Formula  Space group  Case  Method  Result
wurtzite BeO  P6$_3$mc, hexagonal  vacancy-H pair (Vac$_\text{O}$–H$_\text{i}$), charge -1, atom: Be with 4 O at 1.60 to 1.65 Å, 3.1 Å from the defect  r²SCAN  net Bader charge on Be in the ground state 1.72 e; change in Be Bader charge relative to the perfect crystal 0.00 e
Ru  P6$_3$/mmc, hexagonal  substitutional Be solute on the Ru site at a coherent (10$\bar{1}$1) twin boundary  r²SCAN  q$_{Bader}$(Be), tighter site in the fault plane 1.46 e; first-neighbour distance of Be at the tighter site in the fault plane 2.486 Å; Q$_{Bader}$(Be), far from the fault 1.41 e; d$_{NN}$(Be) far from the fault 2.63 Å; defect relaxation volume away from the fault, in the bulk-like region -2.9 Å^3